Simulation summary

formula; system; theory; remark; result
MoOBr(a) → MoO(a) + Br(a) on the Mo(321) facet; -; harmonic transition-state theory on rev-vdW-DF2; this method missed its lab check on barriers; "decadic logarithm of the forward rate coefficient in s⁻¹ at 200 °C 12.0; decadic logarithm of the forward rate coefficient in s⁻¹ at 300 °C 12.1; decadic logarithm of the forward rate coefficient in s⁻¹ at 400 °C 12.1; base-10 logarithm of the per-site reverse rate constant in s⁻¹ at 300 °C and unit coverages 9.1"
a bilayer of α-In2Se3-type Ga2Se3 (fourfold side up) on α-In2Se3-type Ga2Se3 (fourfold side down) in AbBcA BcAaB stacking; sites lettered from the bottom, anions in capitals; r2SCAN+rVV10; "not checked against measurements; rough, as the fitted sliding curve is poor"; ω_shear (rigid layers) 13.3 cm-1
non-defect O atom near the interface of a-In3GaZn2O8 with an a-HfO2 overlayer; 5.5 Å into the amorphous HfO2 from interface 1, total charge +1, reaction: O-H → H on another O, sought towards the channel's middle; r2SCAN; "one path at one site in one model; may include a change elsewhere in the stack; not checked against measurements"; forward reaction barrier 0.29 eV
polar orthorhombic (Pca21) ZrO2 with La on 12.5% of the cation sites and compensating vacancies on 3.12% of the O sites, with the dopants clustered on neighbouring sites; stress-free, Zr28La4O62 cell, single domain, axis 1 the long one and 3 along the polarization as counted from fluorite; r2SCAN; "not checked against measurements; the polar phase is strongly distorted"; "e33 1.32 C/m2; e31 0.84 C/m2; e32 -1.58 C/m2; e15 0.99 C/m2; e24 1.14 C/m2"